DFT results

## Cr4Cu3Te8 [Imm2]
r2SCAN meta-GGA results
3d-projected local density of states at the Fermi level per eV per copper atom: 0.14
3d-projected local density of states at the Fermi level per eV per chromium atom: 0.10
5s-projected local density of states at the Fermi level per eV per tellurium atom: 0.003
5p-projected local density of states at the Fermi level per eV per tellurium atom: 0.29

## CuRu5V4 [P4/mmm]
r2SCAN meta-GGA results
remark: metallic, and in good metals electrons carry most of the heat
B/G ratio: 2.30
longitudinal elastic wave velocity (v_l): 6.42 km/s
speed of sound (transverse waves): 3.37 km/s
Debye velocity: 3.77 km/s
characteristic Debye temperature Θ: 474 K
minimum lattice contribution to the thermal conductivity: 1.3 W/mK

## AlNiMg30O32 [P4/mmm]
r2SCAN+U results
mean Bader atomic volume of magnesium: 4.5 Å3
mean Bader atomic volume of nickel: 10.7 Å3
mean Bader atomic volume of aluminum: 3.3 Å3
mean Bader atomic volume of oxygen: 13.9 Å3

## HfCeSr4O8 [P2/m]
r2SCAN meta-GGA results
computed lowest direct energy gap with spin–orbit effects: 2.60 eV